Computed values

Task: estimate the PET-OMat-S (machine-learned potential) result for orthorhombic CoNiAl$_{2}$ (space group Cmmm, no. 65).
Answer: lowest optical phonon at the zone centre (negative if imaginary) 145.6 cm⁻¹

Q: What does DFT (PBEsol) give for trigonal TiSiC$_{2}$ (space group P3m1, no. 156) (+1.6% biaxial strain in the (11-20) plane)?
A: The lowest optical phonon at the zone centre (negative if imaginary) is 194.5 cm⁻¹.

Task: estimate the MACE-MPA-0 (machine-learned potential) result for cubic potassium fluoride (KF) (space group Fm$\bar{3}$m, no. 225) (+1.6% biaxial strain in the (001) plane).
Answer: lowest optical phonon at the zone centre (negative if imaginary) 144.3 cm⁻¹

Q: What does DFT (PBE) give for cubic HfOSe (space group F$\bar{4}$3m, no. 216)?
A: The lowest optical phonon at the zone centre (negative if imaginary) is -120.5 cm⁻¹.

Task: estimate the PET-OMat-S (machine-learned potential) result for orthorhombic Ti$_{2}$NbCo$_{2}$Al$_{3}$ (space group Pmm2, no. 25).
Answer: lowest optical phonon at the zone centre (negative if imaginary) 144.9 cm⁻¹

Task: estimate the GFN1-xTB (tight binding) result for monoclinic ZrSi$_{5}$N$_{8}$ (space group Pm, no. 6).
Answer: lowest optical phonon at the zone centre (negative if imaginary) 65.02 cm⁻¹

Task: estimate the DFT (PBEsol) result for HfZrO4 (space group Pc) (-1.6% biaxial strain in the (001) plane).
Answer: lowest optical phonon at the zone centre (negative if imaginary) 135.2 cm⁻¹

Q: What does r2SCAN+rVV10 give for SiC (space group P-6m2)?
A: The lowest optical phonon at the zone centre (negative if imaginary) is 63.11 cm⁻¹.

Q: What does DFT (PBEsol) give for α-magnesium bismuthide?
A: The lowest optical phonon at the zone centre (negative if imaginary) is 52.58 cm⁻¹.

Task: estimate the r2SCAN+rVV10 result for PbSe (space group Cmcm) (+2.4% uniaxial strain along [100]).
Answer: lowest optical phonon at the zone centre (negative if imaginary) 22.23 cm⁻¹

Q: What does PET-OMat-S (machine-learned potential) give for Zr2NbWC4 (space group C2/m)?
A: The lowest optical phonon at the zone centre (negative if imaginary) is 95.77 cm⁻¹.

Task: estimate the DFT (PBE) result for zinc-blende SiGe (space group F-43m) (+0.8% biaxial strain in the (110) plane).
Answer: lowest optical phonon at the zone centre (negative if imaginary) 390.3 cm⁻¹

Q: What does SevenNet-0 (machine-learned potential) give for ceria (cerium dioxide)?
A: The lowest optical phonon at the zone centre (negative if imaginary) is 226.0 cm⁻¹.

Task: estimate the DFT (PBE) result for tetragonal Pb$_{2}$AlTaO$_{6}$ (space group P4/mmm, no. 123) (+1% biaxial strain in the (001) plane).
Answer: lowest optical phonon at the zone centre (negative if imaginary) -51.19 cm⁻¹, mean electronic relative permittivity 6.611 and long-wavelength refractive index (mean over directions) 2.571

Task: estimate the DFT-LDA result for hexagonal Na$_{2}$MgCd (space group P6$_{3}$/mmc, no. 194) (+1.5% uniaxial strain along [1-100]).
Answer: lowest optical phonon at the zone centre (negative if imaginary) 39.38 cm⁻¹

Q: What does AM05 give for In2AsSb (space group P3m1)?
A: The lowest optical phonon at the zone centre (negative if imaginary) is 35.59 cm⁻¹.

Q: What does DFT (PBEsol) give for tetragonal Cd$_{2}$ZnS$_{2}$Se (space group I$\bar{4}$m2, no. 119)?
A: The lowest optical phonon at the zone centre (negative if imaginary) is 40.98 cm⁻¹.

Task: estimate the DFT (PBEsol) result for cubic NaO$_{3}$Br (space group P2$_{1}$3, no. 198).
Answer: lowest optical phonon at the zone centre (negative if imaginary) 68.65 cm⁻¹, mean electronic relative permittivity 2.906, long-wavelength refractive index (mean over directions) 1.705 and birefringence (extraordinary less ordinary index) 0.000
When it is measured, the refractive index is 1.616 (cubic, single crystal, at 589 nm).

Q: What does DFT (PBE) give for cubic BaTiO3 (space group Pm-3m)?
A: The lowest optical phonon at the zone centre (negative if imaginary) is -249.4 cm⁻¹.

Task: estimate the DFT (PBE) result for Co2GaAl (space group P4/mmm).
Answer: lowest optical phonon at the zone centre (negative if imaginary) 184.1 cm⁻¹

Q: What does DFT-LDA give for gamma-triphosphorus pentanitride?
A: The lowest optical phonon at the zone centre (negative if imaginary) is 261.3 cm⁻¹, the mean electronic relative permittivity is 5.326 and the long-wavelength refractive index (mean over directions) is 2.308.

Q: What does PET-OMat-S (machine-learned potential) give for ZnSiN2 (space group R3m)?
A: The lowest optical phonon at the zone centre (negative if imaginary) is 176.4 cm⁻¹.

Task: estimate the DFT-LDA result for SnPbSSe (space group R3m).
Answer: lowest optical phonon at the zone centre (negative if imaginary) 26.31 cm⁻¹

Task: estimate the PET-MAD-S 1.6 (machine-learned potential) result for rhombohedral GaAlAsSb (space group R3m, no. 160) (at 3 GPa).
Answer: lowest optical phonon at the zone centre (negative if imaginary) 55.63 cm⁻¹